DFT results

(Ca, Ta)-codoped t-ZrO$_{2}$ (P42/nmc) with dopants on 3.12% and 6.25% of cation sites, respectively, stress-free, Zr$_{29}$Ta$_{2}$CaO$_{64}$ SQS supercell, one configuration; r2SCAN+rVV10; effective coordination number of O: 3.3; mean bond distance of O to its bonded neighbours: 2.145 Å